First-principles data

compound; case; method; remark; result
bare Cu2O(111); "surface Cu atom (bonded to O, and to F of the adsorbate; 0.7 Å below the adsorbate-free surface's top heavy atom) beside reacted HF (split into F (on Cu) and H (on O)), coverage 0.81 per nm²"; r2SCAN ΔSCF on r2SCAN+rVV10 geometries; "its lab check passed, but had no case like this; another termination may be more stable; the surface is metastable, as it has a lower form; includes a rearrangement of the slab; its calibration, in a metal, may not carry over; other products may be lower; less sure for a transition metal in a compound"; E_B(Cu 2p3/2) (adsorbate-free surface E_vac = 0, calibrated to one experimental line) 937.36 eV
bare Cu(111) slab; "surface Cu atom (bonded to 9 Cu, and to O of the adsorbate; 0.1 Å above the adsorbate-free surface's top heavy atom; one of 3 alike) beside intact adsorbed Ge(OMe)4, coverage 1.14 per nm²"; r2SCAN ΔSCF on r2SCAN+rVV10 geometries; "its lab check passed, but had no case like this; at best metastable, as a reacted form is lower"; "E_B(Cu 2p3/2) (E_F = 0, calibrated to one experimental line) 932.38 eV; XPS chemical shift of Cu 2p3/2 from the substrate component -0.43 eV; initial-state component of the Cu 2p3/2 binding energy shift with respect to the substrate line -0.33 eV; screening component of the substrate-referenced copper 2p3/2 binding-energy shift -0.10 eV"